Calculated properties

Compound & Symmetry & Case & Functional & Remark & Result & measured \\
\hline
In2TaNb3Ge4Sb2 & I4mm & - & WC & - & average DOS within approximately ±0.4 eV of the Fermi level 0.548 states/eV per atom & - \\
SiGe & C2/m & - & PBEsol & - & computed VBM–CBM gap 0.40 eV & Si0.5Ge0.5 (alloy, amorphous): optical gap = 1.43 eV (film, hydrogenated a-Si,Ge:H, about 50 at.% Ge, magnetron sputtered, Tauc plot) \\
Pb8SeTe7 & C2/m & +1.6% [010] uniaxial strain, lateral dimensions fixed & PBE & - & elastic strain energy 1.859 meV/atom; σ (uniaxial, tension positive) 1.071 GPa & - \\
pyrochlore lutetium hafnate & - & - & r2SCAN+rVV10 & - & arithmetic mean of the Voigt and Reuss shear moduli 104.2 GPa; Hill Young's modulus E_H 264.6 GPa; elastic constant C11 348.9 GPa; elastic constant C12 112.7 GPa; elastic constant C44 95.80 GPa & - \\
Zn2Cd2O3S & P4/mmm & - & MACE-MPA-0 (machine-learned potential) & without LO-TO splitting & highest Γ-point phonon frequency 546 cm-1 & - \\
CaHgBiF & P4/nmm & - & PBEsol & without LO-TO splitting & highest Γ-point phonon frequency 203 cm-1 & - \\
Si3CGe2 & P3m1 & biaxially strained by +1% in the (0001) plane & GFN1-xTB (tight binding) & - & average DOS within approximately ±0.2 eV of the Fermi level 0.056 states/eV per atom; elastic strain energy 1.585 meV/atom; mean in-plane normal stress in the tension-positive convention 1.492 GPa & - \\
Pb3ZrTi2O9 & Pmm2 & +2% (001) biaxial strain, out-of-plane dimension fixed & r2SCAN & doubtful & effective mass of electrons 1.31 mₑ & - \\
cesium cadmium triiodide (CsCdI3) & Pm-3m & - & BLYP & - & volume per atom 47.8 A^3/atom & - \\
niobium ditelluride (NbTe2) & Pa-3 & - & PBE & - & average DOS within approximately ±0.4 eV of the Fermi level 1.273 states/eV per atom & - \\
CoNi3Si8 & Pmmm & biaxially strained by -1.5% in the (001) plane & PBEsol & - & average DOS within approximately ±0.4 eV of the Fermi level 0.185 states/eV per atom; elastic strain energy 6.174 meV/atom; mean in-plane normal stress in the tension-positive convention -5.317 GPa & - \\
GaAlP2 & R3m & - & PBE & - & arithmetic mean of the Voigt and Reuss shear moduli 48.92 GPa; Hill Young's modulus E_H 121.9 GPa; elastic constant C11 153.8 GPa; elastic constant C12 47.57 GPa; elastic constant C13 38.14 GPa & - \\